Crystal, Space group, Case, Functional, Remark, Energy of solution ΔE_sol (ZPE not included) [eV], Dissolution energy with r2SCAN zero-point correction [eV]
WC, P-6m2, "P trapped at a vacancy of C, P next to 6 W and 8 C, including the vacancy's formation, P taken from PH3 with release of H2, removed C referred to the pure element", PBEsol on rescaled r²SCAN geometries, not checked against measurements, 1.00, 0.86